Calculated properties

Al2 Cu2 S3 Se1 (Pm, monoclinic) by HSE06 (remark: doubtful: it includes the strain energy of another functional's geometry) -> mixing energy relative to CuAlSe2 and CuAlS2 in the P42/m structure 0.897 meV atom⁻¹